At the DFT-PBEsol level, S segregated at the Σ5 (210)[001] symmetric tilt grain boundary in fcc Cu (Γ = 1/0.86 atoms/nm²) (remark: only its sign in r2SCAN was checked against measurements) shows a change in ideal work of separation per segregant atom, Rice-Wang thermodynamic model, segregant at its most favourable site on either fracture surface (negative if embrittling) of -1.37 eV.

At the DFT (r2SCAN) level, O at the Σ3 (112)[1-10] symmetric tilt grain boundary in fcc Ir (one solute atom per 0.72 nm²) (remark: only its sign was checked against measurements) shows a change in ideal work of separation per segregant atom, Rice-Wang thermodynamic model, segregant at its most favourable site on either fracture surface (negative if embrittling) of -3.78 eV and a change in work of separation per unit area (solute at its most stable site on either fracture surface) of -0.84 J m-2.

At the RPBE level, interfacial H in the Rh(111)/N-TaN(0001) coincidence interface (N-terminated TaN, WC structure type) (one impurity atom per 1.00 nm², near-coincidence match of 16:13 surface cells, in-plane rotation 13.9°, misfit accommodated by straining TaN 1.5% and 1.5%) (remark: the same calculation in r2SCAN missed its lab check; an idealized interface, with no sites tried inside the TaN; the fracture surfaces are metastable) shows a free-surface minus interface segregation energy per solute atom (Rice-Wang, negative = embrittling), with the solute on the Rh fracture surface of -0.51 eV.

At the DFT (r2SCAN) level, Si impurity in the Σ5 (001) twist GB of bcc Mo (Γ = 1/0.99 atoms/nm²) (remark: only its sign was checked against measurements) shows a change in ideal work of separation per segregant atom, Rice-Wang thermodynamic model, segregant at its most favourable site on either fracture surface (negative if embrittling) of -0.90 eV and a change in work of separation per unit area (solute at its most stable site on either fracture surface) of -0.15 J m-2.

At the DFT-PBEsol level, Cu substituting for Ru at the Σ7 (321)[-111] symmetric tilt grain boundary in CsCl-type RuAl (one solute atom per 1.00 nm²) (remark: not checked against measurements) shows a change in ideal work of separation per segregant atom, Rice-Wang thermodynamic model, segregant at its most favourable site on either fracture surface (negative if embrittling) of -0.35 eV.

According to DFT-PBEsol, Mn occupying an Al site at the coincidence-site-lattice Σ5 (310)[001] symmetric tilt boundary in θ-CuAl2 (Γ = 1/0.91 atoms/nm²) (remark: not checked against measurements) has a change in ideal work of separation per segregant atom, Rice-Wang thermodynamic model, segregant at its most favourable site on either fracture surface (negative if embrittling) of 0.15 eV.

According to DFT-PBEsol, Cl substituting for Si at the coincidence interface of Si-terminated CoSi2(111) with Ru(0001) (one solute atom per 0.86 nm², matched at 7:13 surface cells, rotated by 5.2°, Ru strained by 2% and 2%) (remark: the same calculation in r2SCAN missed its lab check; an idealized interface, with no sites tried inside the Ru; the conductor would break within itself first) has a Rice-Wang change in work of separation per solute atom, solute on the CoSi2 fracture surface (negative if embrittling) of -2.79 eV.

At the RPBE level, Ti substituting for Al at the Σ5 (210)[001] symmetric tilt grain boundary in L12 Al3Sc (one solute atom per 1.12 nm²) (remark: not checked against measurements) shows a change in ideal work of separation per segregant atom, Rice-Wang thermodynamic model, segregant at its most favourable site on either fracture surface (negative if embrittling) of 0.26 eV.